According to PBEsol+D3(BJ), Cd₃HgSe₄ [P4̄3m] (remark: doubtful: it includes the strain energy of another functional's geometry) has a mixing enthalpy with respect to F4̄3m CdSe and F4̄3m HgSe of 3.613 meV/atom. According to r2SCAN, CsHF [C2/m] (-0.75% uniaxial strain along [100]) (remark: without LO-TO splitting) has a highest phonon wavenumber at q = 0 (without LO–TO splitting) of 4235 1/cm.